Mg4NiMn3O8 (C2/m), (010) face
functional: r²SCAN+U
surface energy σ: 2.24 J/m²

Hf2Ni9Sn (P-3m1)
functional: DFT (PBEsol)
volume per atom: 12.4 Å^3/atom

GdIn3O6 (I212121)
functional: r2SCAN meta-GGA
largest site-resolved magnetic moment: 6.83 μB
saturation magnetisation μ_0M_s: 0.00 T
E(lowest non-FM order) − E(FM): -2 meV per magnetic atom

Mn2OBr2 (I4/mmm)
functional: r²SCAN+U+rVV10
volume per atom: 21.1 Å^3/atom

Y2MoO5 (Pnma)
functional: r2SCAN meta-GGA
largest site-resolved magnetic moment: 0.84 μB
saturation magnetisation μ_0M_s: 0.00 T
E(lowest non-FM order) − E(FM): -48 meV per magnetic atom

TiWO5 (P21)
functional: r²SCAN+rVV10
total magnetic moment per atom: 0.00 μ_B/atom

LiAgFe2Te4 (I-4)
functional: r²SCAN+rVV10
volume per atom: 28.8 Å^3/atom

Na3AgSn2(OH)2F10 (P1)
functional: r2SCAN meta-GGA
bulk modulus K: 39 GPa